crystal & system & method & remark & result \\
\hline
Sn at the Σ3 (112)[1-10] symmetric tilt grain boundary in bcc Mo & one solute atom per 0.73 nm² & PBEsol & only its sign in r2SCAN was checked against measurements & Rice-Wang change in cleavage work per impurity atom (negative when embrittling), impurity at its minimum-energy site on either cleaved surface -2.31 eV \\
gas-phase dissociation GaCl3(NCMe)⁺ → GaCl3 + MeCN⁺ & NCMe: acetonitrile & ωB97M-V//ωB97X-D3(BJ) & not checked against measurements & ΔE of dissociation at 0 K 2.86 eV \\
wurtzite zinc monoxide & substitutional vanadium impurity at the zinc site, charge state +2, total spin 1/2, point group approx. Cs & HSE06 & - & net spin magnetization summed over all O sites 0.04 electrons; net spin magnetization summed over all V sites 0.94 electrons; net spin magnetization summed over all Zn sites 0.02 electrons \\
monoclinic hafnium(IV) oxide & Te_O defect, oxygen site having 4 hafnium neighbours, mean distance 2.20 Å, excess of spin-up over spin-down worth 0 μB at charge +4 and 1 μB at charge +3 & HSE06 & it has rearranged away from the named sites; one charge is never the lowest (negative U); an unsure charge correction; such barriers missed their lab check, and real ones can be far lower & ΔEb for e⁻ capture (Marcus), initial charge state +4 0.28 eV \\
amorphous In-Ga-Zn oxide (In:Ga:Zn = 4:1:1) & In atom (neighbours O at 2.05, 2.06, 2.13, 2.24 and 2.55 Å; nearest metal In at 3.40 Å; 2.56 Å from the defect) at interstitial H (charge 0; as H on metal; nearest metals In at 2.2 Å, In at 2.6 Å, Ga at 2.6 Å, In at 2.7 Å and In at 3.0 Å) & LAK on r2SCAN geometries & a learned potential made the glass; the structure isn't a minimum in HSE06; this form is never the stable one in HSE06 & Ns↑ − Ns↓ in the atom's PAW sphere -0.004 electrons; p contribution to the atom's net spin in its projector augmented-wave (PAW) sphere -0.002 electrons; net spin of d character in the atom's projector augmented-wave sphere 0.002 electrons \\
(2×1)-reconstructed Si(100) surface with each dimer atom capped by a single H & band of the antisymmetric Mo-Cl stretch of Cl bonded to Mo (the higher in wavenumber of 2 such; one mode per cell) at the reacting site after the step Si-H* + MoCl5 → Si-MoCl4* + HCl, slab model with a cell area of 1.2 nm² & rev-vdW-DF2 & not checked against measurements; the product may have lower forms & out-of-plane IR intensity per cell 7.3 km/mol \\
otherwise clean Si(111)-2×2 with adatoms & reaction H* + H* → H2(g) (recombinative desorption) at an adatom and the nearest rest atom (Si-H and Ge-H), 1.54 nm² simulation cell & HSE06-D3(BJ)//r2SCAN+rVV10 & not checked against measurements & reaction energy with products at infinite separation 1.37 eV; reaction energy ΔE before by-product desorption, products adsorbed 1.28 eV; desorption energy of the volatile product 0.09 eV \\
gaseous SiH3(NHMe) & name: (methylamino)silane & r2SCAN-D4//ωB97X-D3(BJ) & not checked against measurements & vertical IP 8.83 eV; first adiabatic ionization energy 8.39 eV \\